Simulation summary

With BLYP, we obtain for VFe2 in I4/mmm (remark: doubtful) a formation energy per atom of -0.14 eV/atom.
Calculations on Pt₂InZn in Pmmm with SCAN yield a formation energy per atom of -0.53 eV/atom.
With SCAN, we obtain for Pd2Ga3 in P-3m1 (remark: doubtful: it includes the strain energy of another functional's geometry) a formation energy per atom of -0.60 eV/atom.
With r2SCAN, we obtain for VTiGe in P-62m a formation energy per atom of -0.40 eV/atom.
With PET-OMat-S (machine-learned potential), we obtain for LiLaTe₂ in P3m1 a formation energy per atom of -1.37 eV/atom.
With MACE-MPA-0 (machine-learned potential), we obtain for AlGa₃GeSb₂Te in Cm a formation energy per atom of -0.16 eV/atom.
Calculations on MnAl₂ in P4/mmm with PET-OMat-S (machine-learned potential) yield a formation energy per atom of -0.22 eV/atom.
With r2SCAN+rVV10, we obtain for Ga₂AlB₂Sb₅ in R3m (remark: doubtful: it includes the strain energy of another functional's geometry) a formation energy per atom of 0.17 eV/atom.
With r2SCAN, we obtain for Pd₉AlSn₂ in P3̄m1 a formation energy per atom of -0.53 eV/atom.
With r2SCAN, we obtain for YGaAl₂ in P4/mmm a formation energy per atom of -0.48 eV/atom.
Calculations on Cd3HgZn2Te5Se in Cm with PBEsol yield a formation energy per atom of -0.36 eV/atom.
With MS0, we obtain for Ba₂SnF₆ in Immm a formation energy per atom of -3.35 eV/atom.
With PBEsol, we obtain for InAlAsSb in P4̄m2 a formation energy per atom of -0.17 eV/atom.
Calculations on Mg2SCl2 in R-3m with PET-OMat-S+D3(BJ) (machine-learned potential) yield a formation energy per atom of -1.93 eV/atom.
Calculations on HgZn₃Te₄ in Pmm2 with HSE06 yield a formation energy per atom of -0.53 eV/atom.
Calculations on Cd2Zn3S3Te2 in R3m with r2SCAN+SOC (remark: doubtful: it includes the strain energy of another functional's geometry) yield a formation energy per atom of -0.68 eV/atom.
Calculations on VNi in Cmmm with PBEsol yield a formation energy per atom of -0.14 eV/atom.
With HSE06, we obtain for Ba₂SrCaCd in P4/mmm (remark: doubtful: it includes the strain energy of another functional's geometry) a formation energy per atom of 0.00 eV/atom.
With PBEsol, we obtain for Sc₂InAlN₄ in Pm a formation energy per atom of -1.20 eV/atom.
Calculations on Ca3Sn2Cu2As4 in P-3m1 with vdW-DF-cx (remark: doubtful: it includes the strain energy of another functional's geometry) yield a formation energy per atom of -0.70 eV/atom.
With PBEsol, we obtain for Cs₂PbClI₂Br₃ in Fmm2 a formation energy per atom of -1.21 eV/atom.
Calculations on CaMgAl in Imma with optB88-vdW yield a formation energy per atom of -0.26 eV/atom.
With r2SCAN+D4, we obtain for In₄PAs₃ in P4̄m2 (remark: doubtful: it includes the strain energy of another functional's geometry) a formation energy per atom of -0.37 eV/atom.
With HSE06, we obtain for Pd₃InCu₂ in P3̄m1 a formation energy per atom of -0.20 eV/atom.
Calculations on BaMg₂As₂ in I4/mmm with OFR2 yield a formation energy per atom of -1.02 eV/atom.
With r2SCAN, we obtain for MgAg₂SnSe₄ in P4̄2m a formation energy per atom of -0.57 eV/atom.
With optB88-vdW, we obtain for La2PdAl6 in P-3m1 (remark: doubtful: it includes the strain energy of another functional's geometry) a formation energy per atom of -0.57 eV/atom.
Calculations on LaAg₅ in P6/mmm with HSE06 yield a formation energy per atom of -0.16 eV/atom.
Calculations on LaBN₂ in R3̄m with PBEsol yield a formation energy per atom of -1.33 eV/atom.
With MS1, we obtain for SrCaZn in P4/nmm (remark: doubtful: it includes the strain energy of another functional's geometry) a formation energy per atom of -0.07 eV/atom.
With r2SCAN+rVV10, we obtain for CdGe₃I₈ in R3̄m a formation energy per atom of -0.68 eV/atom.
With OFR2, we obtain for In₂Al₄P₃As₃ in P3m1 (remark: doubtful: it includes the strain energy of another functional's geometry) a formation energy per atom of -0.48 eV/atom.